First-principles data

According to r2SCAN ΔSCF on r2SCAN+rVV10 geometries, a surface Zn atom (bonded to 3 O, and to C of the adsorbate; 1.1 Å below the adsorbate-free surface's top heavy atom) beside intact adsorbed C2H4 on ZnO(0001) (wurtzite, hydroxylated, 5.6 bridging OH/nm²) (coverage 0.92 per nm²) (remark: the slab has an unscreened polarization field; the slab's own field lowers the top's lines by roughly 0.2 eV against the substrate's; its calibration, in a metal, may not carry over; a bond of the surface opens) has a Zn 2p3/2 binding energy (referenced to the vacuum level of the adsorbate-free surface, calibrated to one measured line) of 1023.70 eV.